hexagonal NaBC (#187) by HSE06 -> heat of formation -0.05 eV/atom
cubic ScWV4 (#216) by HSE06 -> V/N 14.8 Å³/atom
hexagonal ReIn (#191) by GGA-PBEsol -> bulk modulus B 168 GPa
PbCdSSe (P3m1) by TM -> electron band mass 0.22 m_0
trigonal Ge2BO3Br (#150) by DSH -> calculated lowest direct bandgap 4.836 eV
monoclinic Sr2CaPbTe4 (#10) by GGA-PBEsol (remark: doubtful) -> m_h* (harmonic average over directions) 0.605 m_0
tetragonal RbLiHgSe2 (#119) by PET-OMAD-S (machine-learned potential) -> wavenumber of the lowest-lying optical phonon at the Brillouin zone centre (negative if imaginary) 49.04 cm^-1
orthorhombic In3Ga2AsBi4 (#44) by GGA-PBEsol -> calculated energy gap 0.00 eV
tetragonal Mo3In (#123) by optB88-vdW -> Debye temperature (elastic) 339.8 K
wurtzite cadmium(II) sulfide (#186) by GGA-PBEsol -> isotropic average of the lattice thermal conductivity tensor at 300 K 14.26 W m⁻¹ K⁻¹, lattice contribution to the thermal conductivity normal to the c axis at 300 K 13.87 W m⁻¹ K⁻¹, lattice thermal conductivity in the c direction at 300 K 15.05 W m⁻¹ K⁻¹, average κ_L at 300 K (isotopically pure) 15.00 W m⁻¹ K⁻¹ [expt.: thermal conductivity 20 W/(m K) (300 K, approximate), thermal conductivity 14 W/(m K) (greenockite, in the basal plane), thermal conductivity 0.2 W/(cm K), or 20 W/(m K) (wurtzite, along c)]
Li2TiN2 (P-3m1), -1.2% uniaxial strain along [1-100] by HSE06 -> calculated energy gap 1.82 eV
W2Mo2S7Se (P3m1), -1.5% biaxial strain in the (0001) plane by LDA -> calculated energy gap 0.76 eV
BeZnCd2SeTe3 (Amm2) by PBEsol+U -> transverse acoustic velocity v_T in polycrystalline form 1.917 km/s, Debye temperature (elastic) 211.4 K
hexagonal carborundum (SiC) (#187), at a pressure of 2 GPa by HSE06 -> calculated energy gap 2.36 eV [expt.: SiC (4H, P63mc) at ambient pressure: band gap 3.26 eV (indirect)]
orthorhombic Ca4Zn4Si3Ge (#44) by GGA-PBEsol -> heat of formation -0.50 eV/atom
Au2AsPO8 (C2), +1.2% uniaxial strain along [010] by r²SCAN -> ε_s 5.8